First-principles data

Within PET-OMat-S (machine-learned potential), TaTiHfNb₃Si₄ (Pm) is found to have an enthalpy of formation of -0.72 eV per atom.
Within WC, Ca3Al4Zn2 (P-62m) (remark: doubtful: it includes the strain energy of another functional's geometry) is found to have an enthalpy of formation of -0.28 eV per atom.
Within GGA-PBEsol, Pd₃S (Cmcm) is found to have an enthalpy of formation of -0.27 eV per atom.
Within r²SCAN, Zr5NbAu2 (P-4m2) is found to have an enthalpy of formation of -0.35 eV per atom.
TiSnS₃Se (Pm) was studied in HSE06+D3(BJ), where its enthalpy of formation equals -0.96 eV per atom.
Within RPA@r²SCAN, PbAu₂ZnGa (P3m1) (remark: doubtful: it includes the strain energy of another functional's geometry) is found to have an enthalpy of formation of -0.05 eV per atom.
Ti₆Mn₄FeRu (I4/mmm) was studied in r²SCAN (remark: doubtful), where its enthalpy of formation equals -0.27 eV per atom.
Within GGA-PBEsol, Ta₂RuNi (P4/mmm) is found to have an enthalpy of formation of -0.23 eV per atom.